First-principles data

Crystal	Space group	Method	Remark	ΔH_f [eV per atom]
TiSSe	No. 31	r2SCAN+D3(BJ)	-	-1.4
BaLa2ZnS5	I4/mcm	r2SCAN+D4	-	-2.3
Zr2LiS4	P2/m	MACE-MPA-0 (machine-learned potential)	-	-1.6
La2AuCu	No. 225	r2SCAN+SOC	-	-0.5
W2Mo2Ru3Pt	No. 35	LDA	doubtful: it includes the strain energy of another functional's geometry	-0.1
AlB5P5As	Pm	r²SCAN	-	-0.3
TaNb3AsP3	No. 8	SOGGA	-	-1.0
LaCo2BGe	No. 107	r²SCAN	-	-0.4
Ca2SrHf2O7	I4/mmm	r2SCAN+D3(BJ)	-	-3.5
Ba3Rh6ZnCd2	C2/m	r²SCAN	-	-0.3
AlB2-type YB2	P6/mmm	r2SCAN+rVV10	-	-0.7
Hg6S3SeTe2	No. 156	r2SCAN+rVV10	-	-0.2